| formula | space group | functional | onset of strong absorption (10 per μm) [eV] | reflectance at 589 nm [%] | refractive index at 589 nm | extinction coefficient at 589 nm | refractive index at 193 nm | extinction coefficient at 193 nm |
|---|---|---|---|---|---|---|---|---|
| AgNbO3 | P4mm | M06-SX | 4.702 | 15.45 | 2.295 | 0.000 | 2.839 | 1.187 |